Calculated properties

Calculations on Ta5Mo4Rh [P4/mmm] with r2SCAN yield a bulk modulus of 244 GPa.